Computed values

At the TM level, Zr on the Au site (Zr(Au)) in α-AuTi (site fraction 1/16) shows a density of states within about 0.4 eV of the Fermi level of 0.722 states/eV per atom. According to optB86b-vdW, ScSrSb in I4/mmm, No. 139 has a density of states within about 0.4 eV of the Fermi level of 1.138 states/eV per atom. According to r²SCAN, SrLa2AlO in P2/m has a density of states within about 0.4 eV of the Fermi level of 0.486 states/eV per atom. At the AM05 level, Pd on the Ru site (Pd(Ru)) in Cu4RuNb in F-43m, No. 216 (25% Pd doping) shows a density of states within about 0.4 eV of the Fermi level of 0.525 states/eV per atom. According to HSE06, Cu2I3 in Cc, No. 9 has a density of states within about 0.4 eV of the Fermi level of 0.715 states/eV per atom. At the WC level, Li2NiIn in F-43m shows a density of states within about 0.4 eV of the Fermi level of 0.460 states/eV per atom. At the r²SCAN level, Si on the As site (Si(As)) in HgRa2As2 in P4/mbm, No. 127 (site fraction 1/12) shows a density of states within about 0.4 eV of the Fermi level of 0.384 states/eV per atom. At the PBEsol level, vanadium on the Sn site in SnIr in P-3m1, No. 164 (site fraction 1/18) shows a density of states within about 0.4 eV of the Fermi level of 0.428 states/eV per atom. At the r2SCAN+D3(BJ)-ATM level, F on the N site (F(N)) (site 2 of 2) in Al4Zr8CN3 in P-3m1, No. 164 (site fraction 1/9) shows a density of states within about 0.4 eV of the Fermi level of 0.401 states/eV per atom. At the rVV10 level, ZrIBr2 in Cmcm, No. 63 (remark: doubtful: the cells may differ in a second way, such as a distortion that only some of them made, so their differences needn't come from the stated change) shows a density of states within about 0.4 eV of the Fermi level of 0.648 states/eV per atom. According to GAM, Ta2RhCo in Pmmm has a density of states within about 0.4 eV of the Fermi level of 1.015 states/eV per atom. According to LDA, Co2NbTe3 in P2_1/m, No. 11 has a density of states within about 0.4 eV of the Fermi level of 0.899 states/eV per atom, a spin polarisation near the Fermi level of -27.76 % and a largest spin moment on one atom of 1.174 μB. At the OFR2 level, Zr on the Hf site (Zr(Hf)) (site 1 of 2) in Hf2CSe in R3m, No. 160 (site fraction 1/14) shows a density of states within about 0.4 eV of the Fermi level of 0.176 states/eV per atom. According to AM05, In on the Sn site (In(Sn)) in antiperovskite SnY3C (site fraction 1/8) has a density of states within about 0.4 eV of the Fermi level of 0.417 states/eV per atom. At the SCAN+rVV10 level, MoTiV2S8 in Pmm2, No. 25 shows a density of states within about 0.4 eV of the Fermi level of 0.360 states/eV per atom, a spin polarisation near the Fermi level of 21.87 % and a largest spin moment on one atom of 0.921 μB. According to r2SCAN+SOC, a neutral P vacancy (V(P)) in Zn3BaP3 in Pm-3n, No. 223 (28-site supercell) has a density of states within about 0.4 eV of the Fermi level of 0.210 states/eV per atom. At the r2SCAN+rVV10 level, Pb on the Bi site (Pb(Bi)) (5-fold site) in Bi3Pd4SrBa2 in C222, No. 21 (site fraction 1/9) shows a density of states within about 0.4 eV of the Fermi level of 0.453 states/eV per atom. At the PBEsol level, a neutral Ge-on-Si antisite (site 2 of 3) in Co2Ni2Si3Ge5 in Cm (36-atom cell) shows a density of states within about 0.4 eV of the Fermi level of 0.292 states/eV per atom. According to LDA, N on the C site (N(C)) (site 5 of 5) in Ti2WSi2C5 in R3m, No. 160 (20% N doping) has a density of states within about 0.4 eV of the Fermi level of 0.257 states/eV per atom. At the r2SCAN+rVV10+SOC level, a neutral Au vacancy (V(Au)) in Cu2AuPd5 in I4/mmm, No. 139 (32-site supercell) shows a density of states within about 0.4 eV of the Fermi level of 0.840 states/eV per atom. At the optB86b-vdW level, Au substituting for Pd in Pd2NiZn in Fm-3m (1 in 16) shows a density of states within about 0.4 eV of the Fermi level of 1.255 states/eV per atom, a spin polarisation near the Fermi level of -34.44 %, a net spin moment of the cell of 3.328 μB and a largest spin moment on one atom of 0.381 μB. According to r²SCAN, a neutral Pt vacancy (V(Pt)) (site 3 of 4) in Cu2Pt9Mo in P4/mmm, No. 123 (48-site supercell) has a density of states within about 0.4 eV of the Fermi level of 0.916 states/eV per atom. According to r²SCAN, RuNa2F6 in P-31m, No. 162 (remark: doubtful: the run may have ended in a false, metastable or unconverged electronic or spin state) has a density of states within about 0.4 eV of the Fermi level of 0.341 states/eV per atom and a spin polarisation near the Fermi level of -100 %. According to BEEF-vdW, a neutral Ni vacancy in ZrNiCuAl in P-3m1 (32-atom cell) has a density of states within about 0.4 eV of the Fermi level of 0.601 states/eV per atom. At the r²SCAN level, Be on the In site (Be(In)) in blue gold (In2Au) (site fraction 1/16) (remark: doubtful) shows a density of states within about 0.4 eV of the Fermi level of 0.289 states/eV per atom. At the r²SCAN level, W on the Mo site (W(Mo)) (next to 12 Al) in Al5NiMo2 in P4/mmm, No. 123 (site fraction 1/8) (remark: doubtful: the cells may be in different spin or electronic states, so their differences needn't come from the stated change) shows a density of states within about 0.4 eV of the Fermi level of 0.457 states/eV per atom and a net spin moment of the cell of 2.794 μB. According to LAK, Ti2MoNbO8 in C222, No. 21 has a density of states within about 0.4 eV of the Fermi level of 0.187 states/eV per atom, a spin polarisation near the Fermi level of 77.35 % and a largest spin moment on one atom of 2.277 μB. At the PBEsol level, AuZn5 in P21/m shows a density of states within about 0.4 eV of the Fermi level of 0.257 states/eV per atom. According to PBEsol, Li on the Mg site (Li(Mg)) in BiPdMg2 in P4/mmm, No. 123 (site fraction 1/16) has a density of states within about 0.4 eV of the Fermi level of 0.348 states/eV per atom. According to SOGGA11, a neutral Pd vacancy in La2Pd6Zn in P-3m1 (27-atom cell) has a density of states within about 0.4 eV of the Fermi level of 0.290 states/eV per atom. At the PBEsol level, PbAgCs2Cl6 in Fm-3m, No. 225 shows a density of states within about 0.4 eV of the Fermi level of 0.150 states/eV per atom, a shear modulus (Hill average) of 11.54 GPa, a Young's modulus (Hill average) of 30.90 GPa, an elastic constant C11 of 52.52 GPa, an elastic constant C12 of 21.64 GPa and an elastic constant C44 of 9.49 GPa. According to LDA, Co on the Pt site (Co(Pt)) in Sn4Pt2Mn in R-3m, No. 166 (site fraction 1/8) has a density of states within about 0.4 eV of the Fermi level of 0.454 states/eV per atom, a spin polarisation near the Fermi level of -18.00 %, a net spin moment of the cell of 13.83 μB and a largest spin moment on one atom of 3.398 μB.